[DFT-PBEsol] ZrNiSi3 (Cmmm): formation energy from the elements = -0.71 eV per atom